We ran HSE06 hybrid DFT on MgCd2ZnS4 in R3m and found that its calculated E<sub>g</sub>^dir is 2.557 eV.
When Ti<sub>6</sub>GaN in R-3, #148 is calculated with mBEEF (remark: doubtful: it includes the strain energy of another functional's geometry), the enthalpy of formation is -0.6 eV/atom.
When ordered Mg<sub>6</sub>ZnAl<sub>0.5</sub>Ga<sub>0.5</sub> in P4/mmm, #123 is calculated with OFR2, the density of states within about 0.4 eV of the Fermi energy is 0.373 states/eV per atom.
When Ca<sub>2</sub>AlNbO<sub>6</sub>(010) surface in P2<sub>1</sub>/c, #14 (5.4 Å thick) is calculated with HISS, the calculated E<sub>g</sub>^dir is 5.428 eV.
We ran rVV10 on SnPtS<sub>3</sub>Se in Cm, #8 and found that its enthalpy of formation is -0.5 eV/atom.
When ordered Ru<sub>2</sub>Si<sub>0.75</sub>Ge<sub>0.25</sub> in Pm, #6 is calculated with r2SCAN meta-GGA, the mean Si–neighbor distance (10 nearest neighbors) is 2.590 Å and the mean Ge–neighbor distance (10 nearest neighbors) is 2.612 Å.
We ran DFT-LDA on a neutral missing platinum atom (v<sub>Pt</sub>) in MnPtCu<sub>2</sub> in P4/mmm, #123 (32 atoms per supercell) and found that its density of states within about 0.4 eV of the Fermi energy is 0.525 states/eV per atom, its spin polarisation in the vicinity of the Fermi level is -41.23 %, its net μ<sub>spin</sub> per cell is 34.72 μB and its largest local magnetic moment (spin contribution) is 3.718 μB.
We ran r2SCAN meta-GGA on zirconium substituting for hafnium (Zr<sub>Hf</sub>) (15-fold site) in Hf<sub>2</sub>TiPd<sub>4</sub>As<sub>4</sub> in P1, #1 (1/6 substitution) and found that its substitutional energy is -0.3 eV.
We ran r2SCAN meta-GGA on Na substituting for Ba in rhombohedral BaTiO3 in R3m (1 in 9) and found that its unit-cell parameter a is 5.658 Å, its c lattice constant is 6.962 Å, its mean distance between the dopant and its 12 nearest neighbours is 2.839 Å and its volume change per atom is -1.217 %.
We ran LAK on tin substituting for titanium (Sn<sub>Ti</sub>) in Ti<sub>2</sub>AlC MAX phase in P6<sub>3</sub>/mmc, #194 (1/16 substitution) and found that its density of states within about 0.4 eV of the Fermi energy is 0.337 states/eV per atom.
When a neutral missing iridium atom (v<sub>Ir</sub>) in Ir<sub>2</sub>Zn<sub>2</sub>B in P4/mbm, #127 (40 atoms per supercell) is calculated with DFT (PBEsol), the density of states within about 0.4 eV of the Fermi energy is 0.322 states/eV per atom.
When gallium substituting for mercury (Ga<sub>Hg</sub>) (site 2 of 2) in ordered Cd<sub>0.2</sub>Hg<sub>0.8</sub>Te in Cm, #8 (1/12 substitution) is calculated with PET-OMat-S (machine-learned potential), the substitutional energy is -0.3 eV.
We ran PET-OMat-S (machine-learned potential) on Y<sub>3</sub>Sc<sub>5</sub>C<sub>2</sub>N<sub>2</sub>S<sub>4</sub> in Cm, #8 and found that its transverse sound velocity v<sub>t</sub> of the polycrystalline aggregate is 4.376 km s⁻¹ and its Debye temperature from elastic wave velocities is 569.4 K.
We ran DFT (PBEsol) on the (101) surface of Sr2La4Sn3O2 in I4/mmm (4.8 Å film) and found that its surface formation energy is 0.7 J m-2.
We ran r²SCAN+rVV10 on SrCuCrAs<sub>2</sub> in I-4m2, #119 and found that its density of states within about 0.4 eV of the Fermi energy is 0.378 states/eV per atom, its spin polarisation in the vicinity of the Fermi level is 90.77 % and its largest local magnetic moment (spin contribution) is 3.186 μB.
When a neutral Sc vacancy in ScAl2Si in I-4m2 (36-atom cell) is calculated with r2SCAN meta-GGA, the density of states within about 0.4 eV of the Fermi energy is 0.345 states/eV per atom.